amorphous SiO2 surface with an OH density of 4.1 nm⁻², reaction [C8H11O2Si]* + Ru(tmm)(CO)3 → [C8H11O2Si]Ru(tmm)(CO)2* + CO (Ru(tmm)(CO)3 = tricarbonyl(trimethylenemethane)ruthenium) at a full inhibitor layer of trimethoxy(phenyl)silane (bound by SiPh(OMe)3 + H* → SiC8H11O2* + CH4O; 2.1 per nm²), supercell area 1.45 nm², p_gas = 10 Pa by transition-state theory on optB88-vdW//r2SCAN+rVV10 (remark: not checked against measurements; an unconfirmed saddle; one patch of a glass that a learned potential made; the slab has a lower form; with estimated vibrations) => log10 of the net turnover frequency in s⁻¹ at 150 °C, neglecting competing reactions -12.6, log10 of the net turnover frequency in s⁻¹ at 250 °C, neglecting competing reactions -10.5, log10 of the net turnover frequency in s⁻¹ at 350 °C, neglecting competing reactions -9.1